We ran r2SCAN on HSE06 geometries on Se on C's site in 4H-SiC (P63mc) (4H polytype, charge +1, spin 1/2, on the hexagonal site of C, about Cs symmetry, nucleus: C with 4 Si at 1.87 to 1.89 Å, 3.17 Å from the atom with the most spin) and found that its net spin on the atom (in its Voronoi cell) is 0.024 electrons.

We ran HSE06 on the hydrogen interstitial complexed with zirconium substituting for hafnium (H_{i}–Zr_{Hf}) in monoclinic HfO2 (P2_1/c, #14) (charge 0, spin 1/2, about C1 symmetry, nucleus: Hf with 7 O at 2.05 to 2.25 Å, 3.34 Å from the atom with the most spin) (remark: this charge is never the stable one) and found that its net spin on the atom (in its Voronoi cell) is 0.025 electrons, its net s spin on the atom (in its PAW sphere) is 0.001 electrons and its net d spin on the atom (in its PAW sphere) is 0.024 electrons.